Compound & Symmetry & Case & Method & Result \\
\hline
wurtzite AlN & P63mc & Ti on Al's site, charge -1, spin 1, about C3v symmetry, nucleus: N with 3 Al at 1.83 to 1.85 Å and 1 Ti at 2.07 Å, 2.07 Å from the atom with the most spin, mean of 3 alike & PBEsol on HSE06 geometries & isotropic ¹⁴N hyperfine coupling a -1.79 MHz; axial ¹⁴N hyperfine coupling b (A∥ = a + 2b) 0.61 MHz; quadrupole coupling eQVzz/h of ¹⁴N -0.50 MHz; net spin on the atom (in its Voronoi cell) 0.045 electrons \\
hexagonal gallium nitride & - & beryllium–fluorine complex ($\mathrm{Be_{Ga}}$–$\mathrm{F_{i}}$), charge -1, spin 1/2, about Cs symmetry, nucleus: N with 3 Ga at 1.87 to 1.92 Å and 1 F at 2.05 Å, with the most spin & PBEsol on HSE06 geometries & isotropic ¹⁴N hyperfine coupling a 23.8 MHz; axial ¹⁴N hyperfine coupling b (A∥ = a + 2b) 33.8 MHz; quadrupole coupling eQVzz/h of ¹⁴N 2.98 MHz; net spin on the atom (in its Voronoi cell) 0.672 electrons \\
hexagonal boron nitride & - & oxygen–oxygen complex ($\mathrm{O_{N}}$–$\mathrm{O_{N}}$), at the measured lattice, charge +1, spin 1/2, about Cs symmetry, nucleus: N with 3 B at 1.44 to 1.46 Å, 1.46 Å from the atom with the most spin & HSE06 & isotropic ¹⁴N hyperfine coupling a 9.73 MHz; axial ¹⁴N hyperfine coupling b (A∥ = a + 2b) 1.93 MHz; quadrupole coupling eQVzz/h of ¹⁴N -0.80 MHz; field-gradient asymmetry η 0.68; net spin on the atom (in its Voronoi cell) 0.035 electrons; net s spin on the atom (in its PAW sphere) 0.003 electrons \\